Simulation summary

Formula, Space group, System, Theory, Remark, Magnetic moment [μB/atom]
Zr₃CoAl₃Sn₂ (101̄0), P6̄2m, 6.0 Å film, HSEsol, -, 0.02
K₃NiO₂ (100), P4₂/mnm, 6.0 Å film, r²SCAN+rVV10, -, 0.17
Cr₄Ru, -, "(100) surface slab, about 10 Å thick ({210} on the underlying cubic axes), with Mn for the outermost Cr", GGA-PBEsol, doubtful, 0.16
Mn₆AlGa₂B₆, C2/m, -, GGA-PBEsol, -, 0.15
SmRh₂B₂C (100), I4/mmm, 3.8 Å film, GGA-PBEsol, -, 0.90
RhNi3, Pm-3m, "(111) surface, 4.1 Å film", r2SCAN meta-GGA, -, 0.88
CoNi4, I4/m, "(001) surface, 5.2 Å film", r2SCAN meta-GGA, -, 1.01
Cs₂CuMnI₆, I4/mmm, -, r2SCAN meta-GGA, -, 0.40
VReMoO₈, P3m1, -, r2SCAN meta-GGA, -, 0.18
MnCoFe₆Ni₁₆, Cmmm, -, r2SCAN meta-GGA, -, 1.44
SrV₃O₈ (110), C2/m, 14.0 Å film, HSE06 hybrid DFT, -, 0.08
Cs₂FeF₆, P3̄m1, -, r2SCAN meta-GGA, -, 0.44
TiMoAl4, Imma, "(110) surface, 8.2 Å film", HSE06 hybrid DFT, -, 0.13
Ca6VS8, Fm-3m, -, GGA-PBEsol, -, 0.07
NiAu, P4/nmm, "(001) surface, 6.9 Å film", GGA-PBEsol, -, 0.28
VMoF₆ (101̄0), R3̄, 7.4 Å film, HISS, -, 0.62
BaMn₃As₃ (0001), P6₃/m, 6.1 Å film, GGA-PBEsol, -, 0.67
Pt₄Ni₅, -, "(100) surface slab, about 8 Å thick ({110} on the underlying cubic axes), with Fe for the outermost Ni", HSEsol, "doubtful: the cells may be in different spin or electronic states, so their differences needn't come from the stated change", 1.23
Ba₂MnB₂O₆, C2/m, -, HSE06 hybrid DFT, not the ground state, 0.45
MgMnGe (100), P4/nmm, 5.7 Å film, DFT-LDA, -, 0.88
YMn₂Ga₄, I4/mmm, -, r²SCAN+rVV10, -, 0.87
VTaO₄ (010), P2₁/c, 9.4 Å film, GAM, -, 0.33
RuFe2Al3, P4/mmm, "(110) surface, 6.2 Å film", HSE06 hybrid DFT, -, 0.89
MnFeAl₂ (110), Fm3̄m, 4.1 Å film, WC, -, 1.14
Ag2PdCoF6, P-1, -, HSE06 hybrid DFT, -, 0.30
FeRh5Ga4, P4/mmm, "(101) surface, 11.7 Å film", r2SCAN meta-GGA, -, 0.42
Ir₂CoNi, -, "(100) surface slab, about 7 Å thick, with Fe for the outermost Co", r2SCAN meta-GGA, doubtful, 0.95
TiVO₄, -, "(010) surface slab, about 8 Å thick ({100} on the underlying tetragonal axes), with S for the outermost O", HSE03, -, 0.17
Ti₂NiAl₃ (101̄0), P6₃/mmc, 4.4 Å film, HSE12s, -, 0.45
FeNiSe₄, C2/m, "nanosheet, 2 layers", PBEsol+SOC, -, 0.25
FeCu2Al4, R-3m, "(0001) surface, 6.6 Å film", PBEsol+SOC, -, 0.09
Mn2NiAl3, P4/mmm, "(110) surface, 3.9 Å film", GGA-PBEsol, -, 0.96